MS-B86bl gives rock-salt CdS (Fm-3m) (+0.5% uniaxial strain along [111]) an E_strain of 0.083 meV atom⁻¹ and a uniaxial stress (+ tensile, − compressive) of 0.457 GPa.